Q: What does r2SCAN+rVV10 give for Fe_5 cluster on TiN(111) with O at 100% of the next-layer N sites (lowest-energy non-flat-lying structure) (remark: an idealized termination)?
A: The min. d(Fe–Fe), intracluster is 2.29 angstrom, the d_min to surface O is 2.04 angstrom, the sum of the Bader charges of the cluster atoms is 2.76 e, the net Hirshfeld spin moment of the cluster is 16.8 μ_B and the adhesion energy from a single-point free-cluster reference at the supported geometry (positive if bound) is 5.45 eV.

Task: estimate the r2SCAN+rVV10 result for Fe3 cluster on Cu(111) (lowest-energy non-flat-lying structure).
Answer: min. d(Fe–Fe), intracluster 2.27 angstrom, d_min to surface Cu 2.44 angstrom, sum of the Bader charges of the cluster atoms 0.60 e, net Hirshfeld spin moment of the cluster 9.9 μ_B and adhesion energy from a single-point free-cluster reference at the supported geometry (positive if bound) 4.85 eV

Task: estimate the r2SCAN+rVV10 result for Fe cluster with 4 atoms on a free-standing MoS2 single layer containing V_S at one in 16 top S sites (lowest-energy 2D structure, lying flat) (remark: the flat form isn't level).
Answer: min. d(Fe–Fe), intracluster 2.28 angstrom, d_min to surface S 2.22 angstrom, sum of the Bader charges of the cluster atoms 1.51 e, net Hirshfeld spin moment of the cluster 11.8 μ_B and adhesion energy from a single-point free-cluster reference at the supported geometry (positive if bound) 6.48 eV

Q: What does r2SCAN+rVV10 give for Fe_4/GaAs(110) (clean surface) (lowest-energy non-flat-lying structure) (remark: an atom lies within the surface)?
A: The min. d(Fe–Fe), intracluster is 2.35 angstrom, the d_min to surface Ga is 2.40 angstrom, the sum of the Bader charges of the cluster atoms is 1.26 e, the net Hirshfeld spin moment of the cluster is 11.7 μ_B and the adhesion energy from a single-point free-cluster reference at the supported geometry (positive if bound) is 5.99 eV.

Q: What does r2SCAN+rVV10 give for Fe_3/NiAl(110) (clean surface) (lowest-energy non-flat-lying structure) (remark: the heaped form may be barely stable, or a saddle)?
A: The min. d(Fe–Fe), intracluster is 2.29 angstrom, the d_min to surface Ni is 2.33 angstrom, the sum of the Bader charges of the cluster atoms is -0.17 e, the net Hirshfeld spin moment of the cluster is 9.5 μ_B and the adhesion energy from a single-point free-cluster reference at the supported geometry (positive if bound) is 5.13 eV.

Q: What does r2SCAN+rVV10 give for Fe5 cluster on Mo(110) (lowest-energy non-flat-lying structure)?
A: The min. d(Fe–Fe), intracluster is 2.31 angstrom, the d_min to surface Mo is 2.45 angstrom, the sum of the Bader charges of the cluster atoms is -0.12 e, the net Hirshfeld spin moment of the cluster is 14.8 μ_B and the adhesion energy from a single-point free-cluster reference at the supported geometry (positive if bound) is 11.27 eV.